Q: What does HSE06-D3(BJ)//r²SCAN+rVV10 give for the reaction Sn* + F* + NH3(g) → Sn(NH2)* + HF(g) at a top Sn atom (originally bonded to 5 O and 1 F) on fluorinated (110)-oriented rutile SnO2 with a surface fluorine concentration of 9.3 atoms nm⁻² (1.29 nm^2 surface supercell) (remark: not checked against measurements; a state may be metastable; sensitive to the slab's thickness)?
A: The reaction energy ΔE for taking up the ligand is 0.24 eV.

Task: estimate the ωB97M-V//r²SCAN+rVV10 result for the reaction Al* + F* + Htfac(g) → Al(tfac)* + HF(g) (tfac = trifluoroacetylacetonate) at a top Al atom (originally bonded to 5 F) on α-AlF3(01-12) at its fivefold site (1.92 nm² cell) (remark: not checked against measurements).
Answer: reaction energy ΔE for taking up the ligand -1.49 eV

Q: What does rev-vdW-DF2//r²SCAN+rVV10 give for the reaction Al* + F* + CH3OH(g) → Al(OCH3)* + HF(g) at a top Al atom (originally bonded to 3 F and 3 O) on fluorinated α-Al2O3(0001), with 10.2 F per nm² (in a rebuilt form of the surface, 1.37 nm² cell) (remark: not checked against measurements; the surface has many rebuilt forms, and lower ones may exist)?
A: The reaction energy ΔE for taking up the ligand is -0.49 eV.

Task: estimate the rev-vdW-DF2//r²SCAN+rVV10 result for the reaction Y* + F* + Ga(NMe2)3(g) → Y(NMe2)* + GaF(NMe2)2(g) at a top Y atom (originally bonded to 3 O and 3 F) on fluorinated bixbyite Y2O3(111), with 3.1 F per nm² (1.94 nm² cell) (remark: not checked against measurements).
Answer: reaction energy ΔE for taking up the ligand 1.32 eV